- CoSi [P213], free-standing 1.1 nm thick (100) film, 20 atomic layers, both faces Co/Si-terminated and cut 0.87 Å above the next Co/Si layer, with 5.2 Cl atoms/nm² adsorbed in an ordered layer on the top face, 300 K, current along the more conductive in-plane <100> axis: RPBE on rescaled r2SCAN geometries (remark: not checked against measurements; functionals differ widely on its moments) ballistic conductance per unit width at E − E_F = -0.2 eV 4.78 G₀/nm, ballistic conductance per unit width at E − E_F = -0.1 eV 3.94 G₀/nm, ballistic conductance per unit width at E − E_F = +0.1 eV 3.98 G₀/nm, ballistic conductance per unit width at E − E_F = +0.2 eV 3.24 G₀/nm
- Al3Hf [I4/mmm], suspended (001)-oriented film, 0.66 nm in thickness,, D0₂₂ structure, 3 atomic layers, Al-terminated on both faces, 300 K, current along [110]: PBEsol + non-self-consistent spin-orbit coupling on rescaled r2SCAN geometries (remark: not checked against measurements) ballistic conductance per unit width at E − E_F = -0.2 eV 3.62 G₀/nm, ballistic conductance per unit width at E − E_F = -0.1 eV 3.71 G₀/nm, ballistic conductance per unit width at E − E_F = +0.1 eV 6.00 G₀/nm, ballistic conductance per unit width at E − E_F = +0.2 eV 6.26 G₀/nm
- NbAs [I41md], free-standing 1.13 nm thick (112) film, 10 atomic layers, unlike faces with the top one Nb-terminated, with 3.2 Cl atoms/nm² adsorbed in an ordered layer on the top face, 300 K, current along [11-1]: PBEsol on rescaled r2SCAN geometries (remark: not checked against measurements; functionals differ widely on its moments) width-normalized ballistic conductance 3.13 G₀/nm, ballistic conductance per unit cross-sectional area 0.216 ×10¹⁵ S/m², ballistic conductance per area normalized to the bulk value 6.63, conductivity relative to bulk at the same constant relaxation time 3.67, ratio of majority-spin to total ballistic conductance 55 %, ballistic conductance ratio G/G_clean (same crystallographic direction) 1.11